DFT results

[harmonic transition-state theory on rev-vdW-DF2] the reaction SiF* → F* + Si* on Si-terminated C49-TiSi2(021) (axes a < c < b) (remark: this method missed its lab check on barriers; the surface itself rearranges): log10(k1/s⁻¹), forward step, T = 200 °C = 0.6, log10(k1/s⁻¹), forward step, T = 300 °C = 2.7, log10(k1/s⁻¹), forward step, T = 400 °C = 4.2, log10(k_rev/s⁻¹) at 300 °C, per site at unit coverages = 4.5
[harmonic transition-state theory on r²SCAN+rVV10//rev-vdW-DF2] step from cyclo[C(CC)CCC(CH₂)CHCH]* and O* (initial state) to cyclo[C(CC)CCC(CH)CHCH]* and OH* (final state) on the Ru(10-15) facet (remark: the same calculation in rev-vdW-DF2 missed its lab check on barriers): lg(kf/s⁻¹) at 200 °C, site-normalised, unit coverages = -7.8, lg(kf/s⁻¹) at 300 °C, site-normalised, unit coverages = -4.2, lg(kf/s⁻¹) at 400 °C, site-normalised, unit coverages = -1.6, log10(k_rev/s⁻¹) at 300 °C, per site at unit coverages = 0.9
[harmonic transition-state theory on rev-vdW-DF2] CCHCHCHC dissociation into CHCHC and CHC on the Al-terminated (110) surface of γ-TiAl (remark: this method missed its lab check on barriers; a much lower path may exist): log10(k1/s⁻¹), forward step, T = 200 °C = -2.6, log10(k1/s⁻¹), forward step, T = 300 °C = 0.0, log10(k1/s⁻¹), forward step, T = 400 °C = 1.8, log10(k_rev/s⁻¹) at 300 °C, per site at unit coverages = 3.7
[harmonic transition-state theory on r²SCAN+rVV10//rev-vdW-DF2] splitting of adsorbed SiHI₂ into adsorbed SiHI and one iodine adatom on the silicon-terminated (210) face of TiSi (axis lengths b < c < a) (remark: the same calculation in rev-vdW-DF2 missed its lab check on barriers; a bond is so stretched that an adsorbate may be little more than its pieces; the path may not begin at the reactant's pose): log10(k1/s⁻¹), forward step, T = 200 °C = 11.9, log10(k1/s⁻¹), forward step, T = 300 °C = 12.1, log10(k1/s⁻¹), forward step, T = 400 °C = 12.2
[harmonic transition-state theory on rev-vdW-DF2] reaction of adsorbed Si₂H₆ with adsorbed F to form adsorbed SiH₃SiH₂ and HF on silicon-terminated RhSi(011) (MnP-type structure with b < a < c) (remark: this method missed its lab check on barriers; the barrier may be far too high, as the path may not begin at the reactant's lowest pose; probably too high; only an estimate, as no saddle converged): lg(kf/s⁻¹) at 200 °C, site-normalised, unit coverages = 3.7, lg(kf/s⁻¹) at 300 °C, site-normalised, unit coverages = 5.8, lg(kf/s⁻¹) at 400 °C, site-normalised, unit coverages = 7.3
[harmonic transition-state theory on optB88-vdW//rev-vdW-DF2] surface reaction Al(C₂H₅)₃Br* + TiBr₃* ⟶ Al(C₂H₅)₂Br* + Ti(C₂H₅)Br₃* on the Al-terminated Al₃Ti(110) slab (remark: the same calculation in rev-vdW-DF2 missed its lab check on barriers; the program warned about an electronic state; the barrier may be too low, as DFT didn't follow the whole path; a reactant or product has no intact minimum): lg(kf/s⁻¹) at 200 °C, site-normalised, unit coverages = 7.4, lg(kf/s⁻¹) at 300 °C, site-normalised, unit coverages = 8.2, lg(kf/s⁻¹) at 400 °C, site-normalised, unit coverages = 8.7
[harmonic transition-state theory on optB88-vdW//rev-vdW-DF2] the reaction TiH(NH)F* → TiHF* + NH* on N/Ti-terminated TiN(100) (remark: the same calculation in rev-vdW-DF2 missed its lab check on barriers; the saddle has no imaginary mode on a rigid slab): log10(k1/s⁻¹), forward step, T = 200 °C = -14.1, log10(k1/s⁻¹), forward step, T = 300 °C = -9.3, log10(k1/s⁻¹), forward step, T = 400 °C = -6.0, log10(k_rev/s⁻¹) at 300 °C, per site at unit coverages = 8.3
[harmonic transition-state theory on r²SCAN+rVV10//rev-vdW-DF2] the reaction COOH* → CO2* + H* on Al-terminated Al3Ta(110) (remark: the same calculation in rev-vdW-DF2 missed its lab check on barriers; further bonds break past the saddle): log10(k1/s⁻¹), forward step, T = 200 °C = 4.4, log10(k1/s⁻¹), forward step, T = 300 °C = 5.8, log10(k1/s⁻¹), forward step, T = 400 °C = 6.8, log10(k_rev/s⁻¹) at 300 °C, per site at unit coverages = 4.3
[harmonic transition-state theory on optB88-vdW//rev-vdW-DF2] N(CH₃)₂ detachment on Al/Sc-terminated Al₃Sc(111) (Al(N(CH₃)₂)(acac) → Al(acac) + N(CH₃)₂, all species adsorbed), acac: acetylacetonate (remark: the same calculation in rev-vdW-DF2 missed its lab check on barriers): log10(k1/s⁻¹), forward step, T = 200 °C = 1.6, log10(k1/s⁻¹), forward step, T = 300 °C = 3.6, log10(k1/s⁻¹), forward step, T = 400 °C = 5.0, log10(k_rev/s⁻¹) at 300 °C, per site at unit coverages = 7.9
[harmonic transition-state theory on r²SCAN+rVV10//rev-vdW-DF2] CH₂CHCCH* + O* -> CHCHCCH* + OH* on Ir (211) (remark: the same calculation in rev-vdW-DF2 missed its lab check on barriers): lg(kf/s⁻¹) at 200 °C, site-normalised, unit coverages = -3.6, lg(kf/s⁻¹) at 300 °C, site-normalised, unit coverages = -0.6, lg(kf/s⁻¹) at 400 °C, site-normalised, unit coverages = 1.5, log10(k_rev/s⁻¹) at 300 °C, per site at unit coverages = -0.8
[harmonic transition-state theory on r²SCAN+rVV10//rev-vdW-DF2] surface reaction BCl(ads) → B(ads) + Cl(ads) on Ni(111) (remark: the same calculation in rev-vdW-DF2 missed its lab check on barriers): log10(k1/s⁻¹), forward step, T = 200 °C = 0.9, log10(k1/s⁻¹), forward step, T = 300 °C = 2.9, log10(k1/s⁻¹), forward step, T = 400 °C = 4.3, log10(k_rev/s⁻¹) at 300 °C, per site at unit coverages = 5.3
[harmonic transition-state theory on rev-vdW-DF2] scission of surface-bound CH₂NH into surface-bound CH₂ and NH on the Al/Ir termination of IrAl(110) (remark: this method missed its lab check on barriers): log10(k1/s⁻¹), forward step, T = 200 °C = 3.9, log10(k1/s⁻¹), forward step, T = 300 °C = 5.6, log10(k1/s⁻¹), forward step, T = 400 °C = 6.8, log10(k_rev/s⁻¹) at 300 °C, per site at unit coverages = 5.5, common logarithm of the reaction probability per molecule striking the surface from the gas at 300 °C = 0.0